## hydroxylated α-cristobalite SiO₂(101) (single silanols, 4.9 OH/nm²), band of the symmetric Si-C stretch of CH3 bonded to Si (mixed with the motion of the slab's own bonds; symmetric Si-O stretch of O bonded to two Si; one mode per cell) at the reacting site after the step O-H* + SiMe3(OEt) → O-SiMe2(OEt)* + CH4, lateral cell size 1.6 nm²
r2SCAN+rVV10 results
remark: the product may have lower forms
avg. bond length (stretching bonds): 1.847 Å
longitudinal Cartesian force constant between the bonded atoms: 16.1 eV/Å²

## surface reaction NH₂NH_ads → NHNH_ads + H_ads on single-crystal Ir(100)
optB88-vdW//rev-vdW-DF2 results
remark: not checked against measurements
reaction energy at infinite separation of the adsorbed species: -0.79 eV

## surface reaction CCO_ads → C2_ads + O_ads on single-crystal Rh(100)
r2SCAN+rVV10//rev-vdW-DF2 results
remark: not checked against measurements
reaction energy at infinite separation of the adsorbed species: 0.80 eV

## reaction Ru(Me-amd)2(CO)2* → Ru(CH3NC(CH3)NCH2)(Me-amd)(CO)2* + H* on Ru(0001), Me-amd: N,N'-dimethylacetamidinate
harmonic transition-state theory on optB88-vdW//rev-vdW-DF2 results
remark: the same calculation in rev-vdW-DF2 missed its lab check on barriers
log10(k1/s⁻¹), forward step, T = 200 °C: 9.0
log10(k1/s⁻¹), forward step, T = 300 °C: 9.7
log10(k1/s⁻¹), forward step, T = 400 °C: 10.3
log10 of the reverse reaction rate per site in s⁻¹ at unit coverages and 300 °C: 5.5